First-principles data

r²SCAN, against HSE06's band edges run on SrAuO2 in C2/m, #12, H interstitial finished: donor energy level below the bottom of the conduction band = 1.32 eV, trap depth of the deepest defect level, relative to the nearest band edge = 1.32 eV, acceptor ionization energy ΔEA from the valence band edge = 1.56 eV, H⁺ interstitial formation energy at the top of the valence band (chemical potential from H2 gas) = -0.75 eV
r²SCAN, against HSE06's band edges run on Cu4Si4As4SeS3 in R3m, #160, H interstitial finished: donor energy level below the bottom of the conduction band = 0.54 eV, trap depth of the deepest defect level, relative to the nearest band edge = 0.31 eV, acceptor ionization energy ΔEA from the valence band edge = 0.31 eV, formation energy of H_i⁺ at the VBM = 1.54 eV
r²SCAN+rVV10, against HSE06's band edges run on Na2TaNbO4 in Pmma, interstitial H finished: donor energy level below the bottom of the conduction band = 1.08 eV, acceptor ionization energy ΔEA from the valence band edge = 1.59 eV, trap depth of the deepest defect level, relative to the nearest band edge = 1.08 eV
r²SCAN, against HSE06's band edges run on Li3Nb2VO6 in Cmcm, #63, H interstitial finished: donor energy level below the bottom of the conduction band = 1.12 eV, trap depth of the deepest defect level, relative to the nearest band edge = 0.77 eV, formation energy of H_i⁺ at the VBM = 1.77 eV
r²SCAN, against HSE06's band edges run on Si4Te5Se3 in I-4, #82, Sb on the Te site finished: donor energy level below the bottom of the conduction band = 1.75 eV, acceptor ionization energy ΔEA from the valence band edge = 1.95 eV, trap depth of the deepest defect level, relative to the nearest band edge = 0.75 eV, peak position of the acceptor luminescence band = 1.71 eV, defect capture barrier Eb (classical) = 2.96 eV
r²SCAN, against HSE06's band edges run on Ga2SbP in I-42d, #122, H interstitial finished: donor energy level below the bottom of the conduction band = 0.86 eV, acceptor ionization energy ΔEA from the valence band edge = 0.74 eV, trap depth of the deepest defect level, relative to the nearest band edge = 0.74 eV, formation energy of H_i⁺ at the VBM = 1.33 eV
r²SCAN+rVV10, against HSE06's band edges run on W3SeS5 in Cmc21, #36, H interstitial finished: donor energy level below the bottom of the conduction band = 0.36 eV, acceptor ionization energy ΔEA from the valence band edge = 1.14 eV, trap depth of the deepest defect level, relative to the nearest band edge = 0.36 eV, formation energy of H_i⁺ at the VBM = 1.39 eV
r²SCAN, against HSE06's band edges run on ZnBe3Te4 in I-42m, #121, H interstitial finished: donor energy level below the bottom of the conduction band = 1.93 eV, acceptor ionization energy ΔEA from the valence band edge = 0.82 eV, trap depth of the deepest defect level, relative to the nearest band edge = 0.82 eV, formation energy of H_i⁺ at the VBM = 1.42 eV
a hydrogen-like model (on r²SCAN+rVV10's band mass) run on In2Se3 in R3m, interstitial Li (remark: a hydrogen-like estimate) finished: donor energy level below the bottom of the conduction band = 0.01 eV, trap depth of the deepest defect level, relative to the nearest band edge = 0.01 eV
r²SCAN, against HSE06's band edges run on double perovskite La2MgGeO6, Ru interstitial finished: donor energy level below the bottom of the conduction band = 3.13 eV, trap depth of the deepest defect level, relative to the nearest band edge = 2.87 eV
r²SCAN+rVV10, against HSE06's band edges run on PdS2 in P-1, #2, H interstitial finished: donor energy level below the bottom of the conduction band = 0.67 eV, acceptor ionization energy ΔEA from the valence band edge = 0.99 eV, trap depth of the deepest defect level, relative to the nearest band edge = 0.67 eV, formation energy of H_i⁺ at the VBM = 0.57 eV
r²SCAN, against HSE06's band edges run on Be7HgPo6Te2 in C2, #5, H interstitial finished: donor energy level below the bottom of the conduction band = 1.66 eV, acceptor ionization energy ΔEA from the valence band edge = 0.43 eV, trap depth of the deepest defect level, relative to the nearest band edge = 0.43 eV, formation energy of H_i⁺ at the VBM = 1.44 eV
r²SCAN+rVV10, against HSE06's band edges run on Mg3ZnTe4 in I-42m, #121, Sb on the Te site finished: donor energy level below the bottom of the conduction band = 2.48 eV, dopant acceptor ionisation energy from the valence-band edge = 1.00 eV, trap depth of the deepest defect level, relative to the nearest band edge = 1.00 eV
r²SCAN, against HSE06's band edges run on Be2PoTe in P-4m2, interstitial H finished: donor energy level below the bottom of the conduction band = 1.48 eV, acceptor ionization energy ΔEA from the valence band edge = 0.61 eV, trap depth of the deepest defect level, relative to the nearest band edge = 0.61 eV, formation energy of H_i⁺ at the VBM = 1.53 eV
r²SCAN, against HSE06's band edges run on Ti3O3N2 in Cmc21, #36, Al on the Ti site finished: donor energy level below the bottom of the conduction band = 1.57 eV, acceptor ionization energy ΔEA from the valence band edge = 1.19 eV, trap depth of the deepest defect level, relative to the nearest band edge = 1.19 eV
a hydrogen-like model (on r²SCAN's band mass) run on CaMg3O4 in R-3m, interstitial Cu (remark: a hydrogen-like estimate) finished: donor energy level below the bottom of the conduction band = 0.04 eV